LaSiTe3 [P-31m]; r2SCAN+rVV10 (remark: doubtful: it includes the strain energy of another functional's geometry); energy of formation: -0.91 eV per atom